DFT results

[VASP (PBEsol with hybrid band edges)] magnesium-doped GaSb (10^20.4 cm⁻³) codoped with oxygen (10^15 cm⁻³) and grown at T = 475 °C with anion share 0.9 (remark: an upper limit): log10 concentration at the solubility limit (at./cm³) = 10.00
[HSE (33% exact exchange) defect and phase energies with PBEsol corrections in mass action] zinc-doped GaAs with a dopant concentration of 10^19 cm⁻³, annealed at 450 °C after growth at 850 °C, an anion share of 0.5 and a hydrogen partial pressure of 10^−1 bar: log10 concentration at the solubility limit (at./cm³) = 20.01, supersaturation (μ − μ_sat) = -0.472 eV